Calculated properties

With DFT (r2SCAN), we obtain for vanadium-site Cd (Cd_V) in ZnV2O4 (I41/amd) (1 of 8 replaced) (remark: not the ground state) a lattice constant a of 6.019 Å, a lattice constant c of 8.340 Å and a mean distance from the doped site to its 6 nearest neighbours of 2.246 Å. With DFT (r2SCAN), we obtain for Sc-site Mn (Mn_Sc) in ScNiZn4 (Pmma) (1 of 4 replaced) a lattice constant a of 7.422 Å, a lattice constant b of 3.726 Å, a lattice constant c of 6.432 Å, a mean distance from the doped site to its nearest neighbour of 2.487 Å and a change in volume per atom of -1.156 %. With DFT (r2SCAN), we obtain for Se-site As (As_Se) (site 2 of 2) in Cd3SSe2 (P31m) (1 of 12 replaced) a lattice constant a of 7.407 Å, a lattice constant c of 6.994 Å, a mean distance from the doped site to its 4 nearest neighbours of 2.597 Å and a change in volume per atom of -0.125 %. Calculations on Se-site Sb (Sb_Se) in Cs2SeF2Cl4 (I4/mmm) (1 of 4 replaced) with DFT (r2SCAN) yield a lattice constant a of 7.152 Å, a lattice constant c of 10.32 Å, a mean distance from the doped site to its 2 nearest neighbours of 2.030 Å and a change in volume per atom of 0.893 %. With hybrid DFT (HSE06), we obtain for As substituting for O (next to 1 Co) in Sr4TiCoO8 (Cmmm) (1 in 16) a lattice constant a of 5.568 Å, a lattice constant b of 12.79 Å, a lattice constant c of 5.566 Å, a mean distance from the doped site to its nearest neighbour of 1.804 Å and a change in volume per atom of 9.537 %. Calculations on Se substituting for P (site 3 of 3) in In6GaP7 (R3) (1 in 14) with DFT (r2SCAN) yield a lattice constant a of 11.00 Å, a lattice constant c of 10.18 Å, a mean distance from the doped site to its 4 nearest neighbours of 2.696 Å and a change in volume per atom of 2.026 %. With DFT (r2SCAN), we obtain for BiAs3Se6 (P21/m) a lattice constant a of 11.76 Å, a lattice constant b of 3.855 Å and a lattice constant c of 12.48 Å. With DFT-PBEsol, we obtain for Se-site I (I_Se) (5-fold site) in Pd3Se4 (P-1) (1 of 20 replaced) a lattice constant a of 3.870 Å, a lattice constant b of 6.361 Å, a lattice constant c of 6.572 Å, a mean distance from the doped site to its 5 nearest neighbours of 2.759 Å and a change in volume per atom of 1.676 %. Calculations on Pb5SSe2Te2 (Imm2) with DFT (r2SCAN) yield a lattice constant a of 4.434 Å, a lattice constant b of 6.314 Å, a lattice constant c of 22.21 Å, a density of 7.910 g/cm³, a mean distance to the nearest neighbour of 3.077 Å and a shortest distance between two atoms of 2.996 Å. With DFT (r2SCAN), we obtain for Pb substituting for Bi in RbBi2 (Fd-3m) (1 in 16) a lattice constant a of 9.615 Å and a mean distance from the doped site to its 6 nearest neighbours of 3.384 Å. Calculations on V substituting for Mn in Mn2Al5 (R-3m) (1 in 8) with DFT-PBEsol yield a lattice constant a of 4.194 Å, a lattice constant c of 18.68 Å, a mean distance from the doped site to its 11 nearest neighbours of 2.647 Å and a change in volume per atom of 1.472 %. Calculations on Au2Zn2In (I4/mmm) with DFT (r2SCAN) yield a lattice constant a of 3.731 Å and a lattice constant c of 13.18 Å.